DFT results

Q: What does r2SCAN+rVV10 give for a free-standing (011) film of 8 cation layers cut from polar orthorhombic (Pca21) Hf0.5Zr0.5O2 (polar axis c, Hf and Zr in alternate planes, with 1 × (Cl⁻ added on the positive face and H⁺ added on the negative face) per 37 Å² cell) (remark: not checked against measurements; sensitive to the arrangement of H; the k-mesh can miss a band edge)?
A: The E_vac − E_CBM(bulk) at the positive polar face is 4.22 eV and the E_ea relative to the bulk conduction-band edge (negatively polarised face) is 1.57 eV.

Q: What does r2SCAN+rVV10 give for a free-standing (110) slab of monoclinic (P21/c) ZrO2 with 8 cation layers (with 2 H2O taken up on each face per 39 Å² cell) (remark: not checked against measurements; sensitive to the arrangement of H; the k-mesh can miss a band edge)?
A: The electron affinity from the bulk CBM, averaged over both surfaces is 1.70 eV.

Task: estimate the HSE06 on r2SCAN+rVV10 geometries result for a substrate-free HfO2 film with a thickness of 8 cation layers, cut parallel to the (101) plane of the polar Pca21 crystal (polar axis c, with 1 × (O replaced by NH) on each face per 36 Å² cell) (remark: not checked against measurements; it may have no barrier to the lower form; sensitive to the arrangement of H; only metastable; the k-mesh can miss a band edge).
Answer: E_vac − E_CBM(bulk) at the positive polar face -0.09 eV and E_ea relative to the bulk conduction-band edge (negatively polarised face) 1.86 eV